{"formula": "HI on Si-terminated NbSi2(10-12) with 9.8 preadsorbed Si atoms per nm²", "case": "supercell area of 1.53 nm²", "xc": "RPBE//rev-vdW-DF2", "remark": "the same calculation in rev-vdW-DF2 missed its lab check on clean surfaces; an adsorbed state may be short-lived", "energy of adsorption (negative = exothermic) [eV]": 0.15}
{"formula": "a-InGaZnO4 obtained at a quenching rate of 270 K ps⁻¹", "case": "O atom (of a hydroxyl; neighbours Ga at 1.92 Å (which has 4 O), Zn at 2.17 Å (4 O), In at 2.19 Å (6 O); H at 0.989 Å; 0.99 Å from the defect) at interstitial H (charge +1; as a hydroxyl; nearest metals Ga at 2.4 Å, Zn at 2.6 Å, Ga at 2.6 Å, In at 2.7 Å and In at 2.7 Å), broadening = 1 eV, energy calibrated to expt. ZnO peak", "xc": "r2SCAN with a full core hole", "remark": "such values missed their lab check; a learned potential made the glass", "O K-edge absorption threshold (taken at a cross-section of 0.25 Mb) [eV]": 534.00, "center of gravity of the O K-edge absorption from 528 to 548 eV [eV]": 539.93, "O K-edge XAS peak position (1st of 3 peaks) [eV]": 535.7, "position of the 2nd of 3 oxygen K-edge absorption peaks [eV]": 537.3, "O K-edge XANES peak position (peak 3 of 3) [eV]": 539.8}
{"formula": "an As dangling bond (backed by one Al, one Ga and one In) near the interface of Al2O3 on As-terminated In0.5Ga0.5As(001)", "case": "1.1 Å into the In0.5Ga0.5As from interface 1, the upper As-terminated (001) face of In0.5Ga0.5As against Al2O3, total charge 0, reaction: among the atoms of As-H + HF, a step that breaks As-H, Al-O and F-H and forms As-As, O-Al, O-Al, Al-O, Al-O and H-H", "xc": "r2SCAN + transition-state theory with a kT/h prefactor", "remark": "one path at one site in one model; a more direct path may be much lower; an end point may not be fully relaxed; may include a change elsewhere in the stack; not checked against measurements", "log10 of the ZPE-corrected reverse rate constant in s⁻¹ at 125 °C": -5.8, "log10 of the ZPE-corrected reverse rate constant in s⁻¹ at 400 °C": 2.1}
{"formula": "(010) surface of fluorinated β-Ga2O3, 11.6 F atoms/nm²", "case": "reaction Ga* + 3 F* + CF3COOH(g) → Ga vacancy + GaF2(CF3COO)(g) + HF(g) at a top Ga atom (originally bonded to 3 F and 2 O), 1.37 nm² supercell", "xc": "r2SCAN+rVV10", "remark": "this method missed its lab check on which materials etch; the surface is metastable, as it has a lower form", "total reaction energy per atom removed [eV]": 4.62}